First-principles data

r2SCAN+rVV10 run on InGaS2 (Pnma), temperature: 300 finished: lattice thermal conductivity in its best direction at 300 K by the Boltzmann equation in r2SCAN = 12.54 W/(m K), mean lattice thermal conductivity with one isotope of each element at 300 K by the Boltzmann equation in r2SCAN = 6.84 W/(m K), share of the heat-carrying phonons' scattering that is by four-phonon collisions at 300 K by the Boltzmann equation in r2SCAN = 6.0 %, free path beyond which half of the heat is carried at 300 K by the Boltzmann equation in r2SCAN = 58.2 nm, lattice thermal conductivity along a at 300 K by the Boltzmann equation in r2SCAN = 2.82 W/(m K), lattice thermal conductivity along b at 300 K by the Boltzmann equation in r2SCAN = 12.54 W/(m K)
r2SCAN+rVV10 run on Ag4CuI5 (P4/n) finished: density = 6.18 g/cm³, energy above competing phases = 19 meV/atom, cohesive energy = 2.64 eV/atom [observed: Ag4CuI5 (miersite, F-43m): density 5.64 g/cm³]
HSE06 run on hexagonal VSe (vanadium monoselenide) (P6_3/mmc) finished: calculated least direct gap = 2.97 eV
HSE06 run on Ta2Ru4ZnSn (P4/mmm) finished: calculated least direct gap = 0.33 eV, density = 13.11 g/cm³, energy above competing phases = -128 meV/atom
r²SCAN run on (100) tetragonal Ga2Mg6N surface (P4/mmm) (remark: perhaps lowered by a distortion) finished: surface energy = 0.98 J/m²
r²SCAN run on Mg2MnAu3Sb3 (I-4m2) finished: net magnetic moment = 0.00 μB per atom
r²SCAN run on ZrMn2Fe3 (R3m) finished: largest atomic moment = 3.96 μB, magnetisation = 0.00 T, size of the spin polarisation at Fermi level = 0.00 %, lead of parallel spins over the best other order = -45 meV per magnetic atom
Meep, on r2SCAN with the gap of HSE06 run on triclinic Rb4Ge2Sb2OS7Br2 (P1), gap: HSE06, wavelength: 193, period: 100, width: 30, height: 150 finished: wire-grid extinction ratio at 193 nm = 33.8 dB, wire-grid transmittance at 193 nm = 28 %
an independent-particle absorption spectrum (r2SCAN, shifted to HSE06's gap) run on triclinic ZrYBaRb3Sb4 (P1) finished: photon energy at which absorption reaches 1 per μm = 1.34 eV, long-wave birefringence by independent particles = 0.389, spread of the onset of absorption between polarisations = 0.59 eV, long-wave refractive index by independent particles = 2.66, electronic permittivity by independent particles = 7.09, limiting solar efficiency of a film 100 nm thick = 22.3 %
r2SCAN+U run on orthorhombic PtNiO3 (Pna2_1) finished: bulk modulus = 226 GPa
r²SCAN run on cubic CoGe2 (cobalt digermanide) (Fm-3m) finished: density = 7.72 g/cm³, energy above competing phases = 62 meV/atom, cohesive energy = 4.16 eV/atom, states at Fermi level = 0.42 per eV per atom [observed: CoGe2 (face-centered orthorhombic): density 7.5 g/cm³]
at 0 K, r2SCAN run on orthorhombic WVKO6 (Pna2_1) finished: largest clamped Pockels coefficient r = 59.40 pm/V, largest clamped n³r over the permittivity along the field = 18.03 pm/V, clamped n³r in the best direction = 554.1 pm/V